Simulation summary

Q: What does r²SCAN give for the CsTeSe3 (001) surface [No. 14] (19.6 Å thick film)?
A: The surface formation energy is 0.17 J m⁻².

Q: What does MACE-MPA-0 (machine-learned potential) give for CoAuIn [P3m1]?
A: The formation energy per atom is 0.14 eV atom⁻¹.

Task: estimate the HSE06 result for the (11-20) surface of MgCd2SSe2 [P3m1] (3.9 Å film).
Answer: calculated bandgap 2.93 eV

Q: What does PBEsol give for lithium tin lead chloride (LiSnPbCl5) [No. 1]?
A: The mean atomic volume is 27.9 Å³ per atom.